First-principles data

[r2SCAN+rVV10] NiSnTe3 (space group P21/m, #11): density = 6.95 g/cm3, energy relative to the most stable decomposition products = 41 meV atom⁻¹, E_coh = 3.40 eV atom⁻¹, DOS at the Fermi level = 0.36 per eV per atom
[r2SCAN+U] SrMn(CO3)2 (space group P21/c, #14): density = 3.57 g/cm3, energy relative to the most stable decomposition products = 48 meV atom⁻¹
[DFT (r2SCAN)] CaHg2O3 (space group C2/c): density = 8.37 g/cm3, energy relative to the most stable decomposition products = 21 meV atom⁻¹, E_coh = 3.32 eV atom⁻¹
[r2SCAN+rVV10] silver antimony telluride (space group P-3m1, #164): density = 6.81 g/cm3; vs measured: AgSbTe2 (Fm-3m): density 7.12 g/cm³ (composition possibly Ag19Sb29Te52)
[r2SCAN+rVV10] GaSnTe (space group R-3m, #166): bulk elastic modulus = 28 GPa
[DFT (r2SCAN)] ZrVGe2 (space group Immm, #71): density = 7.15 g/cm3, energy relative to the most stable decomposition products = 35 meV atom⁻¹, E_coh = 5.16 eV atom⁻¹, DOS at the Fermi level = 0.38 per eV per atom
[DFT (r2SCAN)] Mo3Fe (space group Pm-3n, #223): lowest optical phonon frequency at Γ = 143 1/cm, highest zone-centre vibrational wavenumber excluding the longitudinal-optical (LO) shift = 294 1/cm
[r2SCAN+rVV10] FeRuP3 (space group C2/m, #12): density = 6.31 g/cm3, energy relative to the most stable decomposition products = 123 meV atom⁻¹, E_coh = 4.94 eV atom⁻¹, DOS at the Fermi level = 0.08 per eV per atom
[DFT (r2SCAN)] MgW2MoN6 (space group R3m): shear modulus μ = 222 GPa, Young's modulus = 542 GPa
[DFT (r2SCAN)] FeAuSi2 (space group P4/mmm, #123): volume per atom = 13.7 Å³/atom
[DFT (r2SCAN)] niobium dinitride (space group C2/m, #12): density = 4.47 g/cm3, energy relative to the most stable decomposition products = 48 meV atom⁻¹, E_coh = 6.25 eV atom⁻¹, DOS at the Fermi level = 0.16 per eV per atom
[DFT (r2SCAN)] selenium dibromide (space group P42/mnm, #136): volume per atom = 38.1 Å³/atom